Simulation summary

Crystal; Space group; Theory; Result
Sc3MoO6; R-3; HSE06; magnetic moment per atom 0.00 μB/atom
SrAu8Zn4; I4/mmm; r²SCAN; computed Eg 0.00 eV